Simulation summary

An In atom (with a share of the trapped electrons; neighbours O at 2.14, 2.19, 2.26 and 2.43 Å; nearest metal Ga at 2.67 Å; 2.54 Å from the defect) at interstitial H (charge -1; as a hydroxyl; nearest metals Ga at 2.4 Å, In at 2.5 Å, Zn at 2.6 Å, In at 2.6 Å and Ga at 3.5 Å) in non-crystalline InGaZnO4 formed by cooling at 3 kelvin per picosecond was studied in LAK on r2SCAN geometries (remark: such values missed their lab check, which had only other elements; a learned potential made the glass; metals trap two of the electrons, and in HSE06 such forms are almost never as stable as charge +1; includes a lasting rearrangement of the glass), where its ¹¹⁵In NMR quadrupolar coupling parameter C_Q equals -361 MHz and its quadrupolar asymmetry parameter η_Q equals 0.51.
An In atom (bonded to 5 O and 1 H; to 6 O without the defect; 2.25 Å from the defect) at an O vacancy holding two H (charge +2; as one H on metal and a hydroxyl; the missing O was bonded to 4 In; nearest metals In at 2.0 Å, In at 2.3 Å, In at 2.4 Å, In at 3.0 Å and In at 3.7 Å) in In2O3 in the amorphous phase was studied in HSE06 on r2SCAN geometries (remark: such values missed their lab check, which had only other elements; a learned potential made the glass; the sign means little, as η is near 1), where its ¹¹⁵In NMR quadrupolar coupling parameter C_Q equals -274 MHz.
Within LAK on r2SCAN geometries, an In atom (bonded to 6 O at 2.04 to 2.58 Å) in amorphous indium gallium zinc oxide with an atomic ratio of In:Ga:Zn = 2:1:1 (quenched structure 5, no defects) (remark: such values missed their lab check, which had only other elements; a learned potential made the glass) is found to have a ¹¹⁵In NMR quadrupolar coupling parameter C_Q of -199 MHz.